With HISS, we obtain for interstitial N near the interface of amorphous HfO2 on amorphous InGaZn4O7 (0.6 Å into the amorphous HfO2 from interface 2, bonded to 3 O at charge +5, bonded to 1 Hf + 1 In + 1 O + 1 Zn at charge -1) (remark: one site in one model; a metastable level in HSE06; includes a wider rearrangement of the stack; the defect moves or rebonds away from this site; not converged with the cell's size; the same calculation in HSE06 missed its lab check) a transition level above valence band of amorphous InGaZn4O7 (0/-1) of 3.10 eV. Calculations on oxygen vacancy with incorporated nitrogen near the interface between amorphous Al2O3 and the amorphous InGaZn4O7 beneath it (within non-crystalline Al2O3, 0.2 Å from interface no. 1) with HISS (remark: one site in one model; the defect moves or rebonds away from this site; includes a wider rearrangement of the stack; the same calculation in HSE06 missed its lab check) yield a transition level above valence band of amorphous InGaZn4O7 (+4/+2) of 1.56 eV.